Computed values

At the DFT (r2SCAN) level, interstitial oxygen at an asymmetric 77° grain boundary in hexagonal close-packed ruthenium, boundary planes (9 -5 -4 -3)/(-3 8 -5 -7) (stability rank 10 (of 116 sites, from the most stable down) by ML interatomic potential, 1.09 solute atoms per nm² of area) (remark: not checked against measurements) shows a ΔE_seg (reference: solute at its most stable site in bulk Ru, negative = favourable) of -1.96 eV.